Computed values

a-Al$_{2}$O$_{3}$ with an OH site density of 7.2 sites/nm², reaction O-H* + MoOCl4 → O-MoOCl3* + HCl at a full inhibitor layer of bis(dimethylamino)dimethylsilane (bound by SiMe2(NMe2)2 + H* → SiC4H12N* + C2H7N; 1.8 per nm²), less one molecule per cell,, 1.11 nm² surface unit cell, gas-phase pressure of 10 Pa by transition-state theory on rev-vdW-DF2//r²SCAN+rVV10 (remark: not checked against measurements; one patch of a glass that a learned potential made; other bonds change too; the slab has a lower form; with estimated vibrations) -> log10(k$_{rev}$/s⁻¹) at 400 °C 6.0, E$_{a}$,des of the gaseous product at 400 °C (Arrhenius) 0.35 eV, 400 °C desorption rate constant of the gaseous product, as log10(k/s⁻¹) 11.6
clean Pt(111), reaction MoCl5 → MoCl4* + Cl* at a full inhibitor layer of bis(dimethylamino)dimethylsilane (bound by SiMe2(NMe2)2 → SiC6H17N2* + ½ H2; 1.2 per nm²), less one molecule per cell,, 1.67 nm² surface unit cell, gas-phase pressure of 10 Pa by transition-state theory on optB88-vdW//r²SCAN+rVV10 (remark: not checked against measurements; with estimated vibrations) -> log10(k$_{rev}$/s⁻¹) at 400 °C 11.4
clean Mo(110), reaction Mo(PhEt)2 → C16H19Mo* + H* (by C-H scission; Mo(PhEt)2 = bis(ethylbenzene)molybdenum) at a full inhibitor layer of aniline (bound by aniline → C6H6N* + ½ H2; 2.6 per nm²), 1.54 nm² surface unit cell, gas-phase pressure of 10 Pa by transition-state theory on rev-vdW-DF2//r²SCAN+rVV10 (remark: not checked against measurements; a spectator ligand has slipped on or left its metal; an unconfirmed saddle; other bonds change too; the inhibitors move aside, over an unknown barrier; with estimated vibrations) -> log10(k$_{rev}$/s⁻¹) at 250 °C -4.2
native oxide of Co metal (wurtzite CoO(0001) model, 5.7 bridging OH groups per nm²), reaction MoOF4 → MoOF3* + F*, 1.40 nm² surface unit cell, gas-phase pressure of 10 Pa by transition-state theory on rev-vdW-DF2//r²SCAN+rVV10 (remark: this method missed its lab check on sticking probabilities; a higher saddle may lie on the way; other bonds change too; this method nearly closes the oxide's gap) -> log10(k$_{rev}$/s⁻¹) at 250 °C 7.6
clean NiSi(010) facet (space group No. 62 in the Pnma setting, shortest lattice vector b), reaction [C4H9S]* + HfCl4 → Cl* + [C4H9S]HfCl3* at a full inhibitor layer of butanethiol (bound by BuSH → C4H9S* + H*; 4.4 per nm²), 1.13 nm² surface unit cell, gas-phase pressure of 10 Pa by transition-state theory on rev-vdW-DF2//r²SCAN+rVV10 (remark: not checked against measurements; other bonds change too; the slab has a lower form; with estimated vibrations) -> log10(k$_{rev}$/s⁻¹) at 250 °C 4.3
bare Ru(0001), reaction Hf(NMe2)4 → C8H23HfN4* + H* (by C-H scission; Hf(NMe2)4 = tetrakis(dimethylamido)hafnium) at a full inhibitor layer of 2,2,6,6-tetramethyl-3,5-heptanedione (enol) (bound by Hthd → C11H19O2* + ½ H2; 1.9 per nm²), 1.57 nm² cell, gas at 10 Pa by transition-state theory on rev-vdW-DF2//r²SCAN+rVV10 (remark: not checked against measurements; a product has no bond to the surface, and might desorb; with estimated vibrations) -> log10(k$_{rev}$/s⁻¹) at 250 °C 9.0
bare TiN(100) slab, reaction MoOCl4 → MoOCl3* + Cl* at a full inhibitor layer of ethanol (bound by EtOH → C2H5O* + ½ H2; 6.7 per nm²), 1.78 nm² surface unit cell, gas-phase pressure of 10 Pa by transition-state theory on optB88-vdW//r²SCAN+rVV10 (remark: not checked against measurements; a product has no bond to the surface, and might desorb; each molecule is taken to wait as the bound ion; with estimated vibrations) -> log10(k$_{rev}$/s⁻¹) at 400 °C 7.8
hydroxylated m-ZrO$_{2}$(-111) slab carrying 4.5 bridging OH per nm², reaction MoCl5 → MoCl4* + Cl* at a full inhibitor layer of acetylacetone (enol) (bound by Hacac + OH* → C5H7O2* + H2O; 3.0 per nm²), less one molecule per cell,, 1.33 nm² surface unit cell, gas-phase pressure of 10 Pa by transition-state theory on HSE06-D3(BJ)//r²SCAN+rVV10 (remark: not checked against measurements; an unconfirmed saddle; the reference layer relaxed to a lower form; with estimated vibrations) -> log10(k$_{rev}$/s⁻¹) at 400 °C 9.9, log10(forward TOF / s⁻¹) at 400 °C, without the back reaction 4.1
clean W(110), reaction [C2H5O]* + MoCl5 → Cl* + [C2H5O]MoCl4 at a full inhibitor layer of ethanol (bound by EtOH → C2H5O* + ½ H2; 6.7 per nm²), 1.48 nm² surface unit cell, gas-phase pressure of 10 Pa by transition-state theory on rev-vdW-DF2//r²SCAN+rVV10 (remark: not checked against measurements; a lower path may exist; each molecule is taken to wait as the bound ion; from a constrained structure, not a true saddle; other bonds change too; with estimated vibrations) -> log10(k$_{rev}$/s⁻¹) at 400 °C 0.1
amorphous Si$_{3}$N$_{4}$ surface with 4.3 NH$_{2}$ nm⁻² and 4.3 NH nm⁻², reaction APTES → SiC9H23NO3* (in which the surface's N-Si bond parts; APTES = (3-aminopropyl)triethoxysilane), 1.16 nm² surface unit cell, gas-phase pressure of 10 Pa by transition-state theory on r²SCAN+rVV10 (remark: this method missed its lab check on sticking probabilities; its edge-sharing tetrahedra may be unusually reactive; one patch of a glass that a learned potential made; other bonds change too; the slab has a lower form; with estimated vibrations) -> log10(k$_{rev}$/s⁻¹) at 250 °C -4.1
amorphous-like RuO$_{2}$ layer on Ru(0001) with 3.8 surface OH per nm² (modelling Ru's native oxide), reaction Ru(EtCp)2 → C14H17Ru* + H* (by C-H scission, on the surface's metal atoms; Ru(EtCp)2 = bis(ethylcyclopentadienyl)ruthenium) at a full inhibitor layer of (dimethylamino)trimethylsilane (bound by SiMe3(NMe2) + H* → SiC3H9* + C2H7N; 2.5 per nm²), less one molecule per cell,, 1.57 nm² surface unit cell, gas-phase pressure of 10 Pa by transition-state theory on rev-vdW-DF2//r²SCAN+rVV10 (remark: not checked against measurements; from a constrained structure, not a true saddle; its electronic state is in doubt; one patch of a glass that a learned potential made; other bonds change too; with estimated vibrations) -> log10(k$_{rev}$/s⁻¹) at 250 °C 12.3
a-InGaZnO$_{4}$ with an OH site density of 6.9 sites/nm², reaction [C6H6N]* + MoO2Cl2 → Cl* + [C6H6N]MoO2Cl at a full inhibitor layer of aniline (bound by aniline + OH* → C6H6N* + H2O; 4.3 per nm²), less one molecule per cell,, 1.16 nm² surface unit cell, gas-phase pressure of 10 Pa by transition-state theory on HSE06-D3(BJ)//r²SCAN+rVV10 (remark: not checked against measurements; an unconfirmed saddle; in the adsorbed product the ligand only bridges to the surface; one patch of a glass that a learned potential made; the slab has a lower form; with estimated vibrations) -> log10(k$_{rev}$/s⁻¹) at 400 °C 10.7
a-SiO$_{2}$ with an OH site density of 4.1 sites/nm², reaction O-H* + HfCp(NMe2)3 → O-Hf(C5H5)(NMe2)2* + HNMe2 (HfCp(NMe2)3 = (cyclopentadienyl)tris(dimethylamido)hafnium) at a full inhibitor layer of 1,3-dimethylimidazol-2-ylidene (bound by IMe + H* → C5H9N2*; 0.7 per nm²), 1.45 nm² surface unit cell, gas-phase pressure of 10 Pa by transition-state theory on HSE06-D3(BJ)//r²SCAN+rVV10 (remark: not checked against measurements; an unconfirmed saddle; one patch of a glass that a learned potential made; the slab has a lower form; with estimated vibrations) -> log10(k$_{rev}$/s⁻¹) at 250 °C 5.8, base-10 logarithm of the reactive sticking coefficient, 250 °C 0.0
bare Cu(111), reaction HfCp(NMe2)3 → C11H22HfN3* + H* (by C-H scission; HfCp(NMe2)3 = (cyclopentadienyl)tris(dimethylamido)hafnium) at a full inhibitor layer of ethanol (bound by EtOH → C2H5O* + ½ H2; 4.7 per nm²), 1.48 nm² cell, gas at 10 Pa by transition-state theory on r²SCAN+rVV10 (remark: not checked against measurements; a product has no bond to the surface, and might desorb; the inhibitors move aside, over an unknown barrier; with estimated vibrations) -> log10(k$_{rev}$/s⁻¹) at 250 °C 12.0
clean C54-TiSi$_{2}$(001), reaction [C4H9S]* + Ru(tmm)(CO)3 → [C4H9S]Ru(tmm)(CO)2* + CO (Ru(tmm)(CO)3 = tricarbonyl(trimethylenemethane)ruthenium) at a full inhibitor layer of butanethiol (bound by BuSH → C4H9S* + H*; 5.1 per nm²), less one molecule per cell,, 1.57 nm² surface unit cell, gas-phase pressure of 10 Pa by transition-state theory on rev-vdW-DF2//r²SCAN+rVV10 (remark: not checked against measurements; a higher saddle may lie on the way; an unconfirmed saddle; other bonds change too; the slab has a lower form; with estimated vibrations) -> log10(k$_{rev}$/s⁻¹) at 250 °C 11.5
AlN(0001) with 3/4 ML NH$_{2}$ and 1/4 ML NH$_{3}$ on the top-layer Al atoms, reaction N-H* + Mo(NMe2)4 → N-Mo(NMe2)3* + HNMe2 (Mo(NMe2)4 = tetrakis(dimethylamido)molybdenum), 1.00 nm² surface unit cell, gas-phase pressure of 10 Pa by transition-state theory on rev-vdW-DF2//r²SCAN+rVV10 (remark: this method missed its lab check on sticking probabilities; a lower path may exist; a structure isn't fully relaxed; crowded by its periodic images; its electronic state is in doubt; the polar slab has an unscreened field) -> log10(k$_{rev}$/s⁻¹) at 250 °C -2.6